Simulation summary

DFT-PBEsol predicts that trigonal Mn2NiO3 (No. 164) has a mean atomic volume of 9.8 Å³/atom.